Computed values

[HSE] oxygen vacancy with incorporated nitrogen near the interface between amorphous HfO2 and the amorphous InGaZn4O7 beneath it, 0.9 Å into the amorphous InGaZn4O7 from interface 2 (remark: one site in one model; shallow levels aren't counted; includes a wider rearrangement of the stack): stable defect charge at E_F − E_V = 0, with E_V that of a-InGaZn4O7 = 4 e, defect charge state with the Fermi level at the conduction band edge of amorphous InGaZn4O7 = -1 e
[TASK] O vacancy decorated with 2 H atoms near the amorphous Al2O3/amorphous InGaZn4O7 interface, 0.4 Å into the amorphous Al2O3 from interface 2 (remark: one site in one model; shallow levels aren't counted; the passivant doesn't stay bonded at the defect; a nearby site is lower; a lower state of another sort isn't counted; includes a wider rearrangement of the stack): stable defect charge at E_F − E_V = 0, with E_V that of a-InGaZn4O7 = 4 e, defect charge state with the Fermi level at the conduction band edge of amorphous InGaZn4O7 = 2 e